Computed values

| Compound | Symmetry | System | Theory | Remark | Result |
|---|---|---|---|---|---|
| α-KB3H8 | - | - | HSE06 | - | calculated widest band gap in the vicinity of the Fermi level 7.227 eV; calculated electronic gap between occupied and empty levels 7.227 eV |
| CsNaHgTe2 | #119 | - | r2SCAN | - | average electron effective mass 0.14 m0 |
| Ca5Ag | P4/mmm | (110) surface, 5.3 Å film | HISS | doubtful: it includes the strain energy of another functional's geometry | surface energy 0.47 J/m^2 |
| V8Ni | #139 | neutral O_{i} defect, 27-atom host supercell, V-rich regime | HSE06 | doubtful: it includes the strain energy of another functional's geometry | energy of formation -3.97 eV |